When Ba2ZrTiO6 (space group Fm-3m) is calculated with r2SCAN+U, the volume is 13.8 Å3/atom.